{"compound": "dried amorphous SiO2, with strained, exposed Si and 1.4 free OH per nm²", "system": "Hf atom (bonded to 4 Cl, and to O of the surface) of intact adsorbed HfCl4, coverage 0.69 per nm²", "method": "r²SCAN ΔSCF on r²SCAN+rVV10 geometries", "remark": "its lab check passed, but had no case like this; one small patch, and a learned potential made the glass; the surface is metastable, as it has a lower form; its calibration, in a metal, may not carry over; at best metastable, as a reacted form is lower; less sure for a transition metal in a compound", "Hf 4f7/2 XPS binding energy referred to the vacuum level of the surface before adsorption and calibrated to a single measured peak [eV]": 23.46}
{"compound": "two-atom system of uncharged O and Tl in free space", "system": "best candidate found for the electronic ground state", "method": "scalar-relativistic r²SCAN", "ΔE from the lowest to the next-lowest electronic configuration found at R = 0.9 Å [eV]": 0.70, "ΔE from the lowest to the next-lowest electronic configuration found at R = 1 Å [eV]": 0.19, "ΔE from the lowest to the next-lowest electronic configuration found at R = 1.1 Å [eV]": 0.80, "ΔE from the lowest to the next-lowest electronic configuration found at R = 1.8 Å [eV]": 0.99}
{"compound": "hydroxylated α-Al₂O₃(0001) termination with 15.3 μ-OH/nm²", "system": "surface O atom (bonded to 2 Al, and to Ti of the adsorbate; accepting an H bond from O; level with the adsorbate-free surface's top heavy atom) beside the adsorbed product of the step O-H* + O-TiCl3* → (O)2TiCl2* + HCl (earlier: TiCl4 binds at O-H and loses Cl as HCl), adsorbate coverage of 0.73 per nm²", "method": "r²SCAN ΔSCF on r²SCAN+rVV10 geometries", "remark": "its lab check passed, but had no case like this; the product may have lower forms", "O 1s XPS binding energy referred to the vacuum level of the surface before adsorption and calibrated to a single measured peak [eV]": 534.39, "O 1s core-level shift with respect to the substrate line [eV]": 0.15, "initial-state contribution to the O 1s core-level shift relative to the substrate peak [eV]": 0.59, "relaxation contribution to the O 1s chemical shift with respect to the substrate peak [eV]": -0.44}
{"compound": "hafnon (HfO₄Si)", "system": "defect pair of a Cl-for-O substitution and the O vacancy, in the most stable geometry along its diffusion pathway", "method": "HSE06", "remark": "a rival form or path lies close; not checked against measurements", "defect relaxation volume in charge state +3 at EF = E_VBM [Å^3]": 10.5, "relaxation volume at charge +3, Fermi level at the bottom of the conduction band [Å^3]": 22.4}
{"compound": "β-Si3N4(0001) with 6.0 NH2 and 6.0 NH per nm²", "system": "band of the Si-N stretch of NH2 bonded to Si (mixed with the motion of the slab's own bonds; skeletal bend at Si bonded to four N; 9 modes per cell), 1.5 nm² cell", "method": "PBEsol", "remark": "not checked against measurements", "IIR per cell (E ⊥ surface) [km/mol]": 87}
{"compound": "hydroxylated monoclinic HfO2(-111), with 2.3 terminal OH and 2.3 bridging OH per nm²", "system": "band of the O-H stretch of hydrogen-bonded OH bonded to two Hf (3 modes per cell) at the reacting site before the step O-H* + HfI4 → O-HfI3* + HI, 1.3 nm² cell", "method": "r²SCAN+rVV10", "remark": "such values missed their lab check in r2SCAN+rVV10; rough for a hydrogen-bonded group", "ν_anh (Morse estimate) [cm⁻¹]": 2810}
{"compound": "bare W(110)", "system": "O atom (bonded to C, and to W of the surface; accepting an H bond from O) of intact adsorbed hexafluoroacetylacetone (enol), coverage 0.88 per nm²", "method": "r²SCAN+rVV10", "d(O–C) [Å]": 1.41, "interatomic distance of the O-W bond (adsorbate to substrate) [Å]": 2.00, "H···A hydrogen-bond length (accepted from O) [Å]": 1.59, "Δz above the uppermost heavy atom of the adsorbate-free surface [Å]": 2.1}
{"compound": "(111) face of TiN with a full O adlayer, one-third H-capped, occupying the positions of the missing next N layer", "system": "surface Ti atom (bonded to 3 O, and to 2 O of the adsorbate; 0.9 Å above the adsorbate-free surface's top heavy atom; one of 2 alike) beside intact adsorbed RuO4, adsorbate coverage of 1.08 per nm²", "method": "r²SCAN ΔSCF on r²SCAN+rVV10 geometries", "remark": "its lab check passed, but had no case like this; an idealized termination; partly dissociated, with a bond stretched by over 18%; a bond of the surface opens", "Ti 2p3/2 core-level shift with respect to the substrate line [eV]": 1.12, "initial-state contribution to the Ti 2p3/2 core-level shift relative to the substrate peak [eV]": 1.00, "relaxation contribution to the Ti 2p3/2 chemical shift with respect to the substrate peak [eV]": 0.12}
{"compound": "two-atom system of uncharged O and Mn in free space", "system": "spin treatment: unrestricted, state: lowest found", "method": "scalar-relativistic MP2", "remark": "unlike r2SCAN's", "net unpaired electron count at an internuclear distance of 1.2 Å": 1}
{"compound": "cubic InP", "space_group": "F4̄3m, No. 216", "system": "defect pair of the In vacancy and the P vacancy, charge +1, spin 1/2, about Cs symmetry, nucleus: P with 3 In at 2.51 to 2.53 Å, 3.98 Å from the atom with the most spin, mean of 2 alike", "method": "HSE06", "remark": "the isotropic part lacks core polarization", "³¹P principal hyperfine coupling constant (smallest in magnitude) [MHz]": 60.8, "middle principal phosphorus-31 HFC value by magnitude [MHz]": 61.6, "³¹P HFC Azz (principal value of largest magnitude) [MHz]": 83.9}
{"compound": "aqueous conversion of [HfCl(OH)3(H2O)2] (distorted octahedral, singlet) to [HfCl(OH)3(H2O)3] (capped octahedral, singlet)", "system": "reaction balanced with liquid water", "method": "ωB97M-V/SMD//B3LYP-D4 with no outer waters", "remark": "not checked against measurements", "change in standard Gibbs free energy at 25 °C [kJ mol⁻¹]": 23.6}
{"compound": "amorphous SiO2 on amorphous InGaZnO4", "system": "model's 2 O atoms bonded to two In and one Zn in the amorphous InGaZnO4 in a stack", "method": "PBEsol on HSE06 geometries", "remark": "atoms' shifts narrowly missed their lab check; one small model of the interface", "mean initial-state O 1s binding energy shift relative to the average in the amorphous InGaZnO₄ interior [eV]": -0.31, "minimum O 1s binding-energy shift in the initial-state approximation, referenced to the mean line inside the amorphous InGaZnO₄ layer [eV]": -0.34, "highest initial-state O 1s binding energy shift with respect to the average inside the a-InGaZnO₄ [eV]": -0.29}
{"compound": "initially bare RuO₂(110), after replacing 7.7 O per nm² by 2 Cl each", "system": "reaction O(surface) + Cl2(g) → 2 Cl(surface) + 1/2 O2(g), 1.18 nm² slab cell", "method": "r²SCAN+rVV10", "remark": "not checked against measurements; a rebuilt layer, which a real surface needn't reach; its electronic state is in doubt", "average ΔE of reaction over the coverage range from zero to the present coverage [eV]": -0.60}
{"compound": "reaction Ta(N(CH3)2)5(NH)* → Ta(N(CH3)2)4(NH)* + N(CH3)2* on N-terminated ε-TaN(10-11)", "method": "harmonic transition-state theory on RPBE//rev-vdW-DF2", "log10(k1/s⁻¹), forward step, T = 200 °C": 6.3, "log10(k1/s⁻¹), forward step, T = 300 °C": 7.5, "log10(k1/s⁻¹), forward step, T = 400 °C": 8.4, "log10(k_rev/s⁻¹) at 300 °C, per site at unit coverages": -22.5}
{"compound": "W native oxide, modeled as a-WO₃ with 4.1 OH/nm²", "system": "reaction [C2H3O2]* + Hf(NMe2)4 → NMe2* + [C2H3O2]Hf(NMe2)3 (Hf(NMe2)4 = tetrakis(dimethylamido)hafnium) at a full inhibitor layer of acetic acid (bound by AcOH + OH* → C2H3O2* + H2O; 3.4 per nm²), less one molecule per cell,, in-plane cell area 1.46 nm²", "method": "HSE06-D3(BJ)//r²SCAN+rVV10", "remark": "not checked against measurements; its electronic state is in doubt; may be too low, as electrons probably enter the slab's coarsely sampled conduction band; one patch of a glass that a learned potential made", "energy change of reaction from isolated reactants to adsorbed products [eV]": -1.53, "energy of the separated products relative to the separated reactants [eV]": -1.13}
{"compound": "amorphous InGaZnO₄ with a low mass density of 5.53 g cm⁻³", "system": "Ga atom (bonded to 4 O; to 5 O without the defect; 2.48 Å from the defect) at an O vacancy (charge 0; the missing O was bonded to 2 In and 2 Ga; nearest metals Ga at 1.7 Å, In at 1.8 Å, In at 2.4 Å, Ga at 2.5 Å and In at 3.3 Å)", "method": "r²SCAN", "remark": "not checked against measurements; a learned potential made the glass; with the core hole its sign may differ", "Ga 1s XPS binding energy shift (initial-state approximation) referenced to the mean of all Ga sites in the defect-free film [eV]": -0.15, "defect-induced initial-state shift in the Ga 1s binding energy of the same atom [eV]": -0.19}